Calculated properties

According to DFT-r2SCAN, a (110)-oriented surface of zinc-blende FeN (F4̄3m, #216) (7.5-Å-thick slab) has a density of states within about 0.2 eV of the Fermi level of 0.517 states/eV per atom. According to DFT-PBE, ordered Ta₀.₅Nb₀.₅N (P6̄m2, #187) has a density of states within about 0.2 eV of the Fermi level of 0.185 states/eV per atom and a mean Fermi velocity of 4.618 10⁵ m/s. According to DFT (LDA), a nanosheet of 1T-VS₂ (P3̄m1, #164) (layer count 4) has a density of states within about 0.2 eV of the Fermi level of 0.638 states/eV per atom. At the r2SCAN+rVV10 level, a (001)-oriented surface of CaAg (Cmcm, #63) (11.7-Å-thick slab) shows a density of states within about 0.2 eV of the Fermi level of 0.651 states/eV per atom. At the DFT-PBEsol level, a (112̄0)-oriented surface of CoPd (P6̄m2, #187) (7.9-Å-thick slab) shows a density of states within about 0.2 eV of the Fermi level of 1.202 states/eV per atom, a spin polarisation near the Fermi level of -79.94 % and a largest spin moment on one atom of 2.057 μB. At the PW91 level, alpha-ZrSi shows a density of states within about 0.2 eV of the Fermi level of 0.259 states/eV per atom. At the DFT-PBEsol level, a (110)-oriented surface of MnCoPdNi (Pmm2, #25) (4.2-Å-thick slab) shows a density of states within about 0.2 eV of the Fermi level of 1.102 states/eV per atom, a spin polarisation near the Fermi level of -61.99 % and a largest spin moment on one atom of 3.580 μB. According to DFT-PBEsol, a (001)-oriented surface of ZrTi₂N₃ (Immm, #71) (9.3-Å-thick slab) has a density of states within about 0.2 eV of the Fermi level of 0.360 states/eV per atom. When Fe (Im-3m) is measured, the ordered moment is 2.22 μB (bcc, for Fe, polarised neutron diffraction). According to optB88-vdW, bcc Fe has a density of states within about 0.2 eV of the Fermi level of 0.984 states/eV per atom, a mean Fermi velocity of 4.125 10⁵ m/s, a spin polarisation near the Fermi level of 42.29 % and a largest spin moment on one atom of 2.082 μB. At the optB88-vdW level, ordered Zr₀.₂Ti₀.₈N (Immm, #71) shows a density of states within about 0.2 eV of the Fermi level of 0.417 states/eV per atom. According to DFT-PBEsol, a (112̄0)-oriented surface of ZrTaC₂ (R3̄m, #166) (8.0-Å-thick slab) has a density of states within about 0.2 eV of the Fermi level of 0.294 states/eV per atom. According to DFT-PBEsol, a thin film exposing the (100) face of Sn (thickness of about 9 Å, with substitution of the outermost Sn by Ge) has a density of states within about 0.2 eV of the Fermi level of 0.546 states/eV per atom. According to DFT-PBEsol, CoNiSi₂ (Pmm2, #25) has a density of states within about 0.2 eV of the Fermi level of 0.400 states/eV per atom, a mean Fermi velocity of 3.709 10⁵ m/s, a spin polarisation near the Fermi level of -19.44 % and a largest spin moment on one atom of 0.273 μB. At the DFT-PBEsol level, FeCo₂ (P3̄m1, #164) (remark: doubtful) shows a density of states within about 0.2 eV of the Fermi level of 0.997 states/eV per atom and a spin polarisation near the Fermi level of -56.87 %. At the DFT-PBEsol level, a (101̄0)-oriented surface of ZrTa₂C₃ (P3̄m1, #164) (11.0-Å-thick slab) shows a density of states within about 0.2 eV of the Fermi level of 0.284 states/eV per atom. According to DFT-PBE, a thin film exposing the (100) face of TaZrN (thickness of about 8 Å, with substitution of the outermost Zr by Al) has a density of states within about 0.2 eV of the Fermi level of 0.502 states/eV per atom.